Calculated properties

a 2-atom Pd cluster on bare C54-TiSi2(001), lowest form found, including any reaction with the surface by RPBE (remark: the same calculation in r2SCAN+rVV10 missed its lab check; may include a change of the surface itself; it reacts with the surface, and a lower structure may well be missing; this method wrongly makes the bulk metal magnetic; the thin slab distorts; the surface is metastable, as it has a lower form) -> energy per atom relative to the bulk metal -0.82 eV
nitrogen on oxygen's site with extra hydrogen near the interface of amorphous SiO$_{2}$ on amorphous InGaZnO$_{4}$, model 2, 3.5 Å into the amorphous InGaZnO4 from interface 2 by DFT-HSE06 (remark: one site in one model; includes a wider rearrangement of the stack; an unsure charge correction; its depth differs with its charge; the passivant doesn't stay bonded at the defect; not checked against measurements) -> binding energy (positive if bound) relative to interstitial H 5.0 Å into the amorphous InGaZnO4 (Fermi level at the VBM of amorphous InGaZnO4) -0.39 eV